Calculated properties

[PBEsol] FeNbO4 [Cmmm] (remark: not the ground state): polycrystalline longitudinal elastic wave velocity v_l = 7.552 km/s, polycrystalline transverse sound velocity = 4.018 km/s, elastic-constant Debye temperature T_D = 600.7 K